Calculated properties

| Crystal | System | Method | Remark | Result |
|---|---|---|---|---|
| hydroxylated α-Al<sub>2</sub>O<sub>3</sub>(0001) surface with 15.3 bridging OH groups per nm² | Cl atom (bonded to Ga; accepting 2 H bonds from O) of intact adsorbed GaCl, coverage 0.73 per nm² | r2SCAN on r2SCAN+rVV10 geometries | partly dissociated, with a bond stretched by over 18% | Cl Bader charge (ground state) -0.75 e; net Bader charge of the core-ionized chlorine atom, core-hole charge included 0.01 e; ΔN<sub>Bader</sub> of the adsorbate (core-hole state minus ground state, overestimates charge transfer) 0.17 |
| (101) surface of α-cristobalite SiO<sub>2</sub> with a single-silanol density of 4.9 nm⁻² | Cl atom (in C10H10ClHf; bonded to Hf; accepting 2 H bonds from O) of the adsorbed product of the step O-H* + HfCp2Cl2 → O-Hf(C5H5)2Cl* + HCl, coverage 0.61 per nm² | r2SCAN on r2SCAN+rVV10 geometries | the product may have lower forms | Cl Bader charge (ground state) -0.68 e; net Bader charge of the core-ionized chlorine atom, core-hole charge included 0.04 e; ΔN<sub>Bader</sub> of the adsorbate (core-hole state minus ground state, overestimates charge transfer) 0.13 |
| Si(100)-(2×1), with one Cl on each dimer atom | surface Cl atom (bonded to Hf of the adsorbate; 2.7 Å above the adsorbate-free surface's top heavy atom) beside reacted HfBr4 (split into Br3ClHf (with Cl from the slab, with no bond to the surface) and Br (on Si)), coverage 0.85 per nm² | r2SCAN on r2SCAN+rVV10 geometries | other products may be lower | Cl Bader charge (ground state) -0.58 e; net Bader charge of the core-ionized chlorine atom, core-hole charge included 0.10 e |
| bare Ru(0001) surface | Cl atom (in C2H6ClSi; bonded to Si, and to Ru of the surface) of reacted SiMe2Cl2 (split into C2H6ClSi (on Ru) and Cl (on Ru)), coverage 0.99 per nm² | r2SCAN on r2SCAN+rVV10 geometries | other products may be lower | Cl Bader charge (ground state) -0.67 e; net Bader charge of the core-ionized chlorine atom, core-hole charge included -0.08 e; ΔN<sub>Bader</sub> of the adsorbate (core-hole state minus ground state, overestimates charge transfer) 0.65 |
| bare Mo(110) surface | Cl atom (in Cl3Ti; bonded to Ti, and to 2 Mo of the surface; Cl-Ti 2.46 Å, Cl-surface Mo 2.56 to 2.87 Å) of the adsorbed product of the step TiCl4 → TiCl3* + Cl*, coverage 0.89 per nm² | r2SCAN on r2SCAN+rVV10 geometries | the product may have lower forms | Cl Bader charge (ground state) -0.68 e; net Bader charge of the core-ionized chlorine atom, core-hole charge included -0.11 e; ΔN<sub>Bader</sub> of the adsorbate (core-hole state minus ground state, overestimates charge transfer) 0.59 |
| amorphous HfO<sub>2</sub> bearing 6.7 OH groups per square nanometer | Cl atom (bonded to Mo; accepting an H bond from O) of intact adsorbed MoO2Cl2, coverage 0.84 per nm² | r2SCAN on r2SCAN+rVV10 geometries | one small patch, and a learned potential made the glass | Cl Bader charge (ground state) -0.62 e; net Bader charge of the core-ionized chlorine atom, core-hole charge included 0.05 e; ΔN<sub>Bader</sub> of the adsorbate (core-hole state minus ground state, overestimates charge transfer) 0.18 |
| (0001)-oriented β-Si<sub>3</sub>N<sub>4</sub> with surface concentrations of 6.0 × 10¹⁴ NH<sub>2</sub>/cm² and 6.0 × 10¹⁴ NH/cm² | Cl atom (in Cl3Hf; bonded to Hf) of the adsorbed product of the step N-H* + HfCl4 → N-HfCl3* + HCl, coverage 0.67 per nm² | r2SCAN on r2SCAN+rVV10 geometries | the product may have lower forms | Cl Bader charge (ground state) -0.69 e; net Bader charge of the core-ionized chlorine atom, core-hole charge included 0.05 e; ΔN<sub>Bader</sub> of the adsorbate (core-hole state minus ground state, overestimates charge transfer) 0.23 |
| bare NiSi(010), in the setting Pnma, whose b is the shortest axis | Cl atom (in AlCl2; bonded to Al, and to Ni of the surface) of reacted AlMeCl2 (split into AlCl2 (on Ni and Si) and CH3 (on Si)), coverage 0.89 per nm² | r2SCAN on r2SCAN+rVV10 geometries | the thin slab distorts; the surface is metastable, as it has a lower form; other products may be lower | Cl Bader charge (ground state) -0.74 e; net Bader charge of the core-ionized chlorine atom, core-hole charge included -0.09 e; ΔN<sub>Bader</sub> of the adsorbate (core-hole state minus ground state, overestimates charge transfer) 0.52 |